Simulation summary

When ZnSnTe2 [R-3m, rhombohedral] (at 1 GPa) is calculated with PBEsol+D3(BJ), the D(E) averaged from about 0.2 eV below to about 0.2 eV above EF is 0.324 states/eV per atom and the mean carrier speed at the Fermi energy is 8.156 10⁵ m/s. When NbBiSe4 [P-4m2, tetragonal] is calculated with DFT (PBE) (remark: doubtful), the D(E) averaged from about 0.2 eV below to about 0.2 eV above EF is 0.331 states/eV per atom. When ordered YAlGe0.5Si0.5 [Amm2, orthorhombic] (at 4 GPa) is calculated with DFT (PBEsol), the D(E) averaged from about 0.2 eV below to about 0.2 eV above EF is 0.273 states/eV per atom. We ran r2SCAN meta-GGA on ordered NiGe0.5Si0.5 [P2_1/m, monoclinic] ((100) plane strained biaxially by -1.6%) and found that its D(E) averaged from about 0.2 eV below to about 0.2 eV above EF is 0.266 states/eV per atom.